{"compound": "Mn₂Fe(103) slab", "space_group": "I4/mmm", "method": "RPBE", "remark": "relaxed again to a volume 11% smaller than its try's", "N adsorption energy (RPBE) [eV]": -1.39}
{"compound": "NaLa3Tl4", "space_group": "Im-3m", "system": "(110) surface", "method": "RPBE", "N adsorption energy (RPBE) [eV]": -1.74}
{"compound": "VMo₂Si(110) slab", "space_group": "P4₂/mmc", "method": "RPBE", "N adsorption energy (RPBE) [eV]": -1.76}
{"compound": "Ba₂EuZn₂(001) slab", "space_group": "I4/mmm", "system": "slab: large", "method": "RPBE", "N adsorption energy (RPBE) [eV]": -0.70}